Calculated properties

SnSSe in #164 was studied in r2SCAN+rVV10, where its volume equals 24.6 Å³ per atom.
Within DFT-PBE, SnZr3Ge4 in P-43m is found to have a volume of 30.0 Å³ per atom.